First-principles data

## a-Ga-Zn-O (cation ratio Ga:Zn = 5:1), O atom (bonded to 3 Ga; 2.94 Å from the defect) at an O vacancy holding one H (charge +1; as H on metal; the missing O was bonded to 2 Ga and 1 Zn; nearest metals Ga at 1.8 Å, Ga at 2.2 Å, Zn at 2.4 Å, Ga at 2.9 Å and Ga at 3.1 Å)
r²SCAN results
remark: not checked against measurements; a learned potential made the glass; without the cell's charged background, about 0.2 eV higher per unit of positive charge; with the core hole its sign may differ
initial-state O 1s core-level shift (CLS) from the mean O binding energy in the defect-free film: 0.61 eV
ΔE$_B$(O 1s, initial state) with respect to the same site in the defect-free cell: 0.01 eV

## amorphous In-Zn oxide (In:Zn = 2:1), O atom (bonded to 3 In; 3.39 Å from the defect) at an O vacancy holding two H (charge +2; as one H on metal and a hydroxyl; the missing O was bonded to 4 In; nearest metals In at 1.9 Å, In at 2.4 Å, In at 2.5 Å, In at 2.9 Å and Zn at 3.5 Å)
r²SCAN results
remark: not checked against measurements; a learned potential made the glass; without the cell's charged background, about 0.2 eV higher per unit of positive charge; with the core hole its sign may differ
initial-state O 1s core-level shift (CLS) from the mean O binding energy in the defect-free film: -0.12 eV
ΔE$_B$(O 1s, initial state) with respect to the same site in the defect-free cell: 0.14 eV

## amorphous indium gallium zinc oxide with an atomic ratio of In:Ga:Zn = 3:2:1, O atom (bonded to 2 In and 1 Ga; 3.35 Å from the defect) at an O vacancy (charge +2; the missing O was bonded to 2 In and 1 Ga; nearest metals Ga at 2.3 Å, In at 2.5 Å, In at 2.6 Å, Zn at 2.9 Å and In at 3.1 Å)
r²SCAN results
remark: not checked against measurements; a learned potential made the glass; without the cell's charged background, about 0.2 eV higher per unit of positive charge; with the core hole its sign may differ
initial-state O 1s core-level shift (CLS) from the mean O binding energy in the defect-free film: 0.03 eV
ΔE$_B$(O 1s, initial state) with respect to the same site in the defect-free cell: 0.06 eV

## a-Ga-Zn-O (cation ratio Ga:Zn = 1:2), O atom (bonded to 2 Ga and 2 Zn; to 2 Ga and 1 Zn without the defect; 2.85 Å from the defect) at an O vacancy (charge 0; the missing O was bonded to 1 Ga and 3 Zn; nearest metals Zn at 1.6 Å, Zn at 1.7 Å, Ga at 1.8 Å, Zn at 2.3 Å and Zn at 3.5 Å)
r²SCAN results
remark: not checked against measurements; a learned potential made the glass; with the core hole its sign may differ
initial-state O 1s core-level shift (CLS) from the mean O binding energy in the defect-free film: 0.43 eV
ΔE$_B$(O 1s, initial state) with respect to the same site in the defect-free cell: 0.25 eV

## a-In-Ga-O (cation ratio In:Ga = 2:1), O atom (bonded to 2 In and 1 Ga; 3.51 Å from the defect) at interstitial H (charge -1; as a hydroxyl; nearest metals Ga at 2.4 Å, In at 2.5 Å, In at 2.7 Å, In at 2.7 Å and In at 2.8 Å)
r²SCAN results
remark: not checked against measurements; a learned potential made the glass; metals trap two of the electrons, and in HSE06 such forms are almost never as stable as charge +1; without the cell's charged background, about 0.2 eV higher per unit of positive charge; with the core hole its sign may differ
initial-state O 1s core-level shift (CLS) from the mean O binding energy in the defect-free film: -1.01 eV
ΔE$_B$(O 1s, initial state) with respect to the same site in the defect-free cell: -0.47 eV

## a-In-Zn-O (cation ratio In:Zn = 5:1), O atom (bonded to 3 In; 3.83 Å from the defect) at an O vacancy holding one H (charge -1; as H on metal; the missing O was bonded to 3 In; nearest metals In at 1.7 Å, In at 1.9 Å, In at 2.3 Å, Zn at 3.0 Å and In at 3.8 Å)
r²SCAN results
remark: not checked against measurements; a learned potential made the glass; it may ionize in a larger cell; metals trap two of the electrons, and in HSE06 such forms are almost never as stable as charge +1; without the cell's charged background, about 0.2 eV higher per unit of positive charge; with the core hole its sign may differ
initial-state O 1s core-level shift (CLS) from the mean O binding energy in the defect-free film: -0.55 eV
ΔE$_B$(O 1s, initial state) with respect to the same site in the defect-free cell: -0.04 eV

## amorphous indium gallium zinc oxide with an atomic ratio of In:Ga:Zn = 2:1:3, O atom (bonded to 1 Ga and 3 Zn; 3.51 Å from the defect) at interstitial H (charge -1; as H on metal; nearest metals Zn at 1.5 Å, Zn at 1.8 Å, Zn at 1.9 Å, Zn at 2.9 Å and Zn at 3.4 Å)
r²SCAN results
remark: not checked against measurements; a learned potential made the glass; usually not the lowest form at this charge; includes a lasting rearrangement of the glass; without the cell's charged background, about 0.2 eV higher per unit of positive charge; with the core hole its sign may differ
initial-state O 1s core-level shift (CLS) from the mean O binding energy in the defect-free film: 0.12 eV
ΔE$_B$(O 1s, initial state) with respect to the same site in the defect-free cell: 0.11 eV

## amorphous In-Ga-Zn oxide (In:Ga:Zn = 5:1:6), O atom (bonded to 3 In and 1 Zn; 3.00 Å from the defect) at an O vacancy with one H 2.5 Å away (charge -1; as H on metal; the missing O was bonded to 2 In and 2 Zn; the metals nearest to the vacant site are In at 1.6 Å, In at 1.9 Å, In at 2.5 Å, Zn at 2.5 Å and Zn at 2.8 Å)
r²SCAN results
remark: not checked against measurements; a learned potential made the glass; it may ionize in a larger cell; metals trap two of the electrons, and in HSE06 such forms are almost never as stable as charge +1; includes a lasting rearrangement of the glass; without the cell's charged background, about 0.2 eV higher per unit of positive charge; with the core hole its sign may differ
initial-state O 1s core-level shift (CLS) from the mean O binding energy in the defect-free film: 0.44 eV
ΔE$_B$(O 1s, initial state) with respect to the same site in the defect-free cell: 0.04 eV